First-principles data

We ran revTPSS on ZrPd in Cmcm, orthorhombic and found that its net spin moment is 0.0 μB/atom.

We ran r²SCAN on Cu2MgGeTe4 in I-42m, tetragonal and found that its shear modulus μ is 22 GPa and its Young's modulus is 57 GPa.

When PrAgSb2 in P4/nmm, tetragonal is calculated with r2SCAN, from the optical spectrum, the plasma frequency ωp of the free electrons is 4.51 eV.

When SrIrAs in P2_13, cubic is calculated with r2SCAN+rVV10, the formation energy is -0.9 eV atom⁻¹.

We ran LDA on PrNdSb4 in C2/m, monoclinic and found that its D_calc is 7.66 g/cc, its decomposition energy ΔEd (compound minus competing phases) is 0 meV/atom and its density of states at the Fermi level is 0.28 per eV per atom.

We ran r²SCAN on Ti3SiO8 in P-43m, cubic and found that its bulk modulus B0 is 263 GPa.

We ran HSE06, on the structure from r2SCAN+U on Fe2GeO5 in P-1, triclinic and found that its high-frequency dielectric constant ε∞ is 4.49.

When Li2V4O11 in C2/m is calculated with r2SCAN+D4, the formation energy is -2.5 eV atom⁻¹.

When Sc4GeSe3 in I4/mmm, tetragonal is calculated with r²SCAN, the width of the hyperbolic energy window is 0.00 eV, the C* (CIE L*C*h) is 1, the perceptual lightness L* is 65, the color coordinate a* is -1, the yellowness (b*) is 0.0 and the lowest plasma energy ħω_p over all polarisations is 3.50 eV.

When ZrGeO3 in R-3, rhombohedral is calculated with r2SCAN+U+rVV10, the shear modulus μ is 25 GPa and the Young's modulus is 63 GPa.

We ran r²SCAN on Os3Sn7 in Im-3m, cubic and found that its bulk modulus B0 is 133 GPa.

When L12 Cu3Al is calculated with r²SCAN, the shear modulus μ is 49 GPa and the Young's modulus is 132 GPa. Measurements on Cu3Al (bcc, Im-3m) find a Young's modulus of 81.4 GPa (polycrystal, 873 K).

We ran r²SCAN on NaMg2Al6VSi6O19(BO3)3(OH)3 in Cm, monoclinic and found that its attenuation length at a wavelength of 30.4 nm from time-dependent DFT is 21.6 nm, its attenuation length at a wavelength of 58.4 nm from time-dependent DFT is 6.1 nm, its TD-DFT reflectivity R at λ = 30.4 nm is 0.74 % and its TD-DFT reflectivity R at λ = 58.4 nm is 16.2 %.

We ran HSE06 on CuHg2GaS4 in I-42m, tetragonal and found that its calculated min. direct gap is 1.06 eV.

When Ba2PrInSe5 in Cmc2_1, orthorhombic is calculated with r2SCAN+rVV10, the D_calc is 5.58 g/cc and the decomposition energy ΔEd (compound minus competing phases) is -12 meV/atom.

We ran strained cells' stresses (r2SCAN+rVV10) on Ga2GeSe in I-42d, tetragonal and found that its longitudinal (P-wave) modulus fed into AMSET is 110 GPa.